Simulation summary

We ran r2SCAN meta-GGA on wurtzite ZnO (P63mc) and found that its vibrations' share of the magnesium compound's zinc blende above its rock salt, at 1000 K is -18 meV per formula unit and its vibrations' share of the host's rock salt above its zinc blende, at 1000 K is -47 meV per formula unit.